DFT results

Compound  Symmetry  System  experiment  Method  Remark  Magnetic moment [Bohr magnetons per atom]
AgCrS2  R3m  spins ferromagnetic  -  DFT (PBEsol)  -  0.75
MnTe2  Pa-3  -  -  r2SCAN meta-GGA  -  1.66
RbCrV2O7  P2/c  -  -  r2SCAN meta-GGA  -  0.27
CsFeS2  Immm  +1% uniaxial strain along [010]  -  r2SCAN meta-GGA  -  0.00
Mn4CaO8  R-3m  (0001) biaxial strain, ε = +1%  -  PW91  -  0.77
FeBiO3  R3c  (0001) biaxial strain, ε = +1.5%  FeBiO3 (perovskite): saturation moment per atom 0.01 μB (in a saturating field, 5 K, weak ferromagnetism of canted antiferromagnet, epitaxial film, SQUID magnetometry)  DFT (PBEsol)  not the ground state  0.66
Ce2RuBiO6  P4/mmm  -  -  DFT-LDA  doubtful  0.13
Mn3AgN  P-4m2  -  -  r2SCAN meta-GGA  -  0.00
TlDySeTe  R3m  -  -  optB86b-vdW+U  -  1.17
MnCu3Li2F8  R-3m  -  -  PBE+U  -  0.43
MnCl2  C2/m  (001) biaxial strain, ε = -2%  -  DFT-LDA  -  0.00
Mn4GaAlB4  C2/m  -  -  r2SCAN meta-GGA  -  0.89
CrMgLiF6  P321  -  -  PBE+U  -  0.33
VSi  F-43m  -  -  PBE+D2  -  0.32
PdCoFeMn  P4mm  -  -  r2SCAN meta-GGA  -  2.11
FeRbB3O6  P-1  -  -  PBE+U  -  0.36